DFT results

Within r2SCAN+rVV10//rev-vdW-DF2, the reaction Ta((CH3)3CN)(N(CH3)2)3(g) + 3 SiH2Cl2(g) → TaSi2(s) + CH3C(CH2)CH3(g) + 2 CH3NCH2(g) + SiCl2(g) + 2 HCN(g) + 9/2 H2(g) + 4 HCl(g) (remark: this method missed its lab check, putting depositions too far uphill) is found to have an E_elec(products) − E_elec(reactants) of 12.25 eV, a Δ_rG at 200 °C, p_i = 1 bar for every gas of 4.08 eV, a Δ_rG at 300 °C, p_i = 1 bar for every gas of 2.64 eV and a Δ_rG at 400 °C, p_i = 1 bar for every gas of 1.19 eV.

an isolated pair of neutral Co and Hf atoms (lowest electronic state found, head-on collision, by centre-of-mass energy) was studied in scalar-relativistic r2SCAN (remark: not checked against measurements), where its classical turning point at 300 eV equals 0.837 Å, its classical turning point at 1000 eV equals 0.636 Å and its classical turning point at 3000 eV equals 0.4626 Å.

Within optB88-vdW//rev-vdW-DF2, the reaction cyclo[C(C)CCC(CC)CHCH]* → cyclo[C(C)CCC(C)CHCH]* + C* on Ru(10-15) (remark: the same calculation in rev-vdW-DF2 missed its lab check) is found to have an activation barrier relative to the adsorbed reactant of 1.70 eV.

the Si–H bond-breaking reaction of SiGe with HF in aqueous media (cluster model: SiH(GeH₃)F–H) (associative attack at 1 molar etchant, with 3 more water molecules included explicitly) was studied in ωB97M-V/SMD//B3LYP-D4 (remark: this method missed its lab check), where its ΔG(separated reactants → reactant complex) at 25 °C equals 28.0 kJ/mol, its relative Gibbs energy of TS1 (Si-F formation, 25 °C, separated reactants taken as zero) equals 32.4 kJ/mol, its free energy ΔG of the reaction intermediate referenced to infinitely separated reactants (adduct, 25 °C) equals 25.0 kJ/mol, its free energy of the Si–H cleavage/H-transfer transition state TS2 at 25 °C relative to the reactants at infinite separation equals 63.3 kJ/mol and its Gibbs free energy of the product complex relative to the separated reactants at 25 °C equals -69.5 kJ/mol.